According to PBEsol, Al2InSb3 (P3m1, no. 156) has a conduction-band effective mass of 0.05 m_e.

At the PBE level, ordered AlP0.25As0.75 (P3m1, no. 156) shows a conduction-band effective mass of 0.34 m_e.

At the PBEsol level, Y2GaAl2N5 (R3m) shows a conduction-band effective mass of 0.23 m_e.

At the r²SCAN+D3(BJ) level, SnGe3O8 (Cmmm) (-3% uniaxial strain along [001]) shows a conduction-band effective mass of 0.26 m_e.